optB86b-vdW gives Zr4Pd7Ge6 (Im-3m) a density of states within about 0.4 eV of the Fermi level of 0.678 states/eV per atom.

PBEsol predicts that LiMgPdSn (F-43m) has a density of states within about 0.4 eV of the Fermi level of 0.296 states/eV per atom.

MACE-MPA-0 (machine-learned potential) gives Cu3Au-type PtCu₃ (+1.5% [110] uniaxial strain) an energy relative to the unstrained cell of 1.326 meV/atom and a uniaxial stress, positive in tension of 2.104 GPa.

vdW-DF2 gives Zr₂NiSi (No. 59) (remark: doubtful: it includes the strain energy of another functional's geometry) an energy relative to the Pmma order of -85.86 meV/atom.

PBEsol gives CrNbCN (No. 12) a magnetic moment of 0.12 μB/atom.

HSE06+D3(BJ) gives C₆H₅FN₂ (No. 2) (at a pressure of 1.5 GPa) a computed smallest direct gap of 4.505 eV.

HSE06 predicts that FeCo₂Rh (No. 119) (remark: doubtful: it relaxed to a cell whose proportions differ from the given one's by over 8%) has a magnetic moment of 2.04 μB/atom.

PBEsol+D3(BJ) gives Si₂C₃ (No. 12) an electron effective mass of 0.58 m_e.

PBEsol gives Ta₂Mo₅Co (No. 47) a volume of 15.3 Å³/atom.

GAM gives Xe (Fm-3m) (at 4 GPa) (remark: doubtful) an electron effective mass of 0.31 m_e.

PBEsol+DMFT predicts that CuNiO₂ (No. 98) (+3% isotropic strain within the (100) plane) has a largest lasting moment of a d shell in the paramagnet of 1.807 μB and a largest instantaneous moment of a d shell of 1.860 μB.

HSE06+D3(BJ) predicts that C₂₃H₁₁F₅O₂S₂ (No. 2) (at a pressure of 1.5 GPa) (remark: doubtful: the cell isn't fully relaxed; without LO-TO splitting) has a highest zone-center phonon of 3309 cm-1.

HSE06+BSE predicts that wolframite-type gallium tantalate (remark: doubtful: the k-points may have missed a band edge, or a crossing of bands) has a binding energy of the lowest direct exciton of 0.569 eV.

PET-OMat-S (machine-learned potential) gives Y₂MnZrS₆ (No. 146) (-0.8% isotropic strain within the (101̄0) plane) a volume of 22.8 Å³/atom.

LDA predicts that HgPb₂ZnSeTe₃ (No. 25) has a volume of 34.7 Å³/atom.

r2SCAN predicts that Hf4Co2NiPd (Pmm2) has a density of states within about 0.4 eV of the Fermi level of 0.692 states/eV per atom.

PET-OMAD-S (machine-learned potential) gives Ga2BPAs2 (Imm2) a shear modulus (Hill average) of 53.98 GPa, a Young's modulus (Hill average) of 134.0 GPa, a Poisson's ratio (Hill average) of 0.242, a Vickers hardness (empirical estimate) of 8.150 GPa, a longitudinal speed of sound in a polycrystal of 5.630 km/s and a transverse speed of sound in a polycrystal of 3.286 km/s.

PBEsol predicts that ScTa3 (Fm-3m) has a density of states within about 0.2 eV of the Fermi level of 1.575 states/eV per atom and a mean Fermi velocity of 4.018 10⁵ m/s.

Stillinger-Weber (force field) predicts that HgZnSeTe (No. 31) (remark: without LO-TO splitting) has a highest zone-center phonon of 316 cm-1.

PBEsol+DMFT gives Fe₂Ni (No. 71) a largest lasting moment of a d shell in the paramagnet of 1.609 μB, a largest instantaneous moment of a d shell of 2.307 μB and a mass enhancement of the quasiparticles of 3.402.

r2SCAN predicts that beta-berlinite (aluminum phosphate) ((0001)-plane biaxial strain: +2%, cell clamped out of plane) has a mean distance to the nearest neighbour of 1.567 Å, a shortest distance from Al to its first shell of neighbours of 1.753 Å and a longest distance from Al to its first shell of neighbours of 1.753 Å.

PBEsol+DMFT predicts that Hf₆RhPb₂ (No. 189) (+1% [0001] uniaxial strain) has a computed band gap of 0.00 eV.

LDA gives CrRh3 (Pm-3m) (-2% biaxial strain in the (001) plane) a volume of 12.5 Å³/atom.

rev-vdW-DF2 gives GeS (germanium monosulfide) (No. 74) (at a pressure of 1.5 GPa) a density of states within about 0.2 eV of the Fermi level of 0.067 states/eV per atom.